DFT results

1. triclinic PdAuBr4 (space group P-1): r²SCAN+rVV10 magnitude of the Au spin magnetic moment with spin-orbit coupling 0.29 Bohr magnetons